Bi2TeO5(100) with a Zr(0001) overlayer by r²SCAN+rVV10 (remark: this method failed a lab check: work of separation) -> work of separation 5.19 J m-2
P-3m1 Ge2As2Te5(0001) on P63/mmc MoS2(0001) by r²SCAN+rVV10 -> work of separation 0.285 J m-2, shortest nearest-neighbour distance across the interface 3.54 Å, interfacial dipole -0.148 eV
ZnSe(110) with a GaAs(110) overlayer by r²SCAN+rVV10 -> work of separation 1.35 J m-2, shortest nearest-neighbour distance across the interface 2.40 Å, interfacial dipole 0.00818 eV
SrMg2Bi2(0001) with a Ba2NF(01-12) overlayer, coincidence cell 2 by r²SCAN+rVV10 -> work of separation 0.733 J m-2, shortest nearest-neighbour distance across the interface 2.00 Å, interfacial dipole -1.86 eV
hexagonal La(0001) with a CoAl(110) overlayer by r²SCAN+rVV10 -> work of separation 2.84 J m-2, shortest nearest-neighbour distance across the interface 2.61 Å, Φ(CoAl) − Φ(La) 1.65 eV
RbTbSe2(10-14) with a Ba2ZnSb2(110) overlayer, coincidence cell 2 by r²SCAN+rVV10 -> work of separation 0.377 J m-2, shortest nearest-neighbour distance across the interface 3.27 Å, interfacial dipole -0.189 eV
WC(11-20) with a Pt2B(0001) overlayer by r²SCAN+rVV10 -> work of separation 4.31 J m-2, shortest nearest-neighbour distance across the interface 2.14 Å, Φ(Pt2B) − Φ(WC) 0.641 eV
GaS(0001) with an OsSb2(110) overlayer by r²SCAN+rVV10 -> work of separation 0.285 J m-2, shortest nearest-neighbour distance across the interface 3.44 Å, interfacial dipole -0.0754 eV
Cr5B3(101) with a HfN(100) overlayer by r²SCAN+rVV10 -> work of separation 3.59 J m-2, shortest nearest-neighbour distance across the interface 1.60 Å, Φ(HfN) − Φ(Cr5B3) -2.65 eV
P-6m2 ZrTe(10-11) on Fm-3m Cu(100), fit 2 by r²SCAN+rVV10 -> work of separation 2.47 J m-2, shortest nearest-neighbour distance across the interface 2.64 Å, Φ(ZrTe) − Φ(Cu) -1.41 eV
TaB2(10-11) with a Ni3Se2(01-12) overlayer, coincidence cell 2 by r²SCAN+rVV10 -> work of separation 1.63 J m-2, shortest nearest-neighbour distance across the interface 1.94 Å, Φ(Ni3Se2) − Φ(TaB2) 0.406 eV
CaHBr(001) with a CaHCl(001) overlayer by r²SCAN+rVV10 -> work of separation 0.375 J m-2, shortest nearest-neighbour distance across the interface 3.41 Å, interfacial dipole 0.286 eV
Fm-3m NaCl(100) on I4/mmm Sr3Ti2O7(001), fit 2 by r²SCAN+rVV10 -> work of separation 0.311 J m-2, shortest nearest-neighbour distance across the interface 2.35 Å, interfacial dipole 0.238 eV
Fm-3m Al(110) on C2/c ZrMo2O8(001) by r²SCAN+rVV10 (remark: this method failed a lab check: work of separation) -> work of separation 1.84 J m-2
Pnma CaSnO3(100) on R-3c LaAlO3(10-14) by r²SCAN+rVV10 -> work of separation 3.43 J m-2, shortest nearest-neighbour distance across the interface 1.93 Å, interfacial dipole 0.156 eV
BaGeF6(11-20) with a BaSiF6(11-20) overlayer by r²SCAN+rVV10 -> work of separation 0.881 J m-2, shortest nearest-neighbour distance across the interface 2.74 Å, interfacial dipole -0.157 eV
VB(010) with a V2B3(010) overlayer by r²SCAN+rVV10 -> work of separation 8.47 J m-2, shortest nearest-neighbour distance across the interface 2.30 Å, Φ(V2B3) − Φ(VB) 0.174 eV
P63/mmc WS2(0001) on Pmn21 Cu2MgSiSe4(010) by r²SCAN+rVV10 -> work of separation 0.255 J m-2, shortest nearest-neighbour distance across the interface 3.29 Å, interfacial dipole 0.0594 eV
AlInP2(100) [zincblende (110)] with an AgGaS2(101) overlayer by r²SCAN+rVV10 -> work of separation 0.870 J m-2, shortest nearest-neighbour distance across the interface 2.15 Å, interfacial dipole 0.314 eV
SrTiO3(100) with a Ta(110) overlayer by r²SCAN+rVV10 (remark: this method failed a lab check: work of separation) -> work of separation 3.03 J m-2
NiAl(110) with a Li(110) overlayer by r²SCAN+rVV10 -> work of separation 1.92 J m-2, shortest nearest-neighbour distance across the interface 2.39 Å, Φ(Li) − Φ(NiAl) -1.68 eV
F-43m SiGe(110) on Cmc21 Sr2Nb2O7(010), fit 2 by r²SCAN+rVV10 -> work of separation 0.499 J m-2, shortest nearest-neighbour distance across the interface 1.71 Å, interfacial dipole 0.951 eV
Ge4As2Te7(0001) with a TiN(100) overlayer by r²SCAN+rVV10 (remark: this method failed a lab check: work of separation) -> work of separation 0.690 J m-2
Li3P(10-10) with a LiI(111) overlayer, coincidence cell 4 by r²SCAN+rVV10 -> work of separation 0.581 J m-2, shortest nearest-neighbour distance across the interface 2.47 Å, interfacial dipole 0.438 eV
Pm-3m TiRu(100) on P42/mnm FeF2(110) by r²SCAN+rVV10 (remark: this method failed a lab check: work of separation) -> work of separation 2.48 J m-2
Pnma PtSi(011) on I4/mmm Bi2O2Se(112) by r²SCAN+rVV10 (remark: this method failed a lab check: work of separation) -> work of separation 1.87 J m-2
WC(10-10) with a ZrSi2(010) overlayer by r²SCAN+rVV10 -> work of separation 3.95 J m-2, shortest nearest-neighbour distance across the interface 2.18 Å, Φ(ZrSi2) − Φ(WC) -2.11 eV
SrIn2P2(0001) with an AuI(001) overlayer, coincidence cell 2 by r²SCAN+rVV10 -> work of separation 0.333 J m-2, shortest nearest-neighbour distance across the interface 2.90 Å, interfacial dipole 0.100 eV
Cr(110) on V-ended V2AlC(0001) (211 MAX structure) by r²SCAN+rVV10 -> work of separation 5.06 J m-2, work of adhesion (limited to the metal's work of cohesion) 5.06 J m-2, contact angle θ 52.0 degrees, vertical distance across the interface 2.25 Å
RbH(110) with a cubic BN(110) overlayer, coincidence cell 2 by r²SCAN+rVV10 -> work of separation 0.772 J m-2, shortest nearest-neighbour distance across the interface 1.22 Å, interfacial dipole 2.29 eV
NbGa3(001) with a PtSi(100) overlayer by r²SCAN+rVV10 -> work of separation 2.92 J m-2, shortest nearest-neighbour distance across the interface 2.46 Å, Φ(PtSi) − Φ(NbGa3) 0.569 eV
P-3m1 CaMg2Bi2(0001) on Fm-3m Xe(111) by r²SCAN+rVV10 -> work of separation 0.139 J m-2, shortest nearest-neighbour distance across the interface 3.60 Å, interfacial dipole 0.262 eV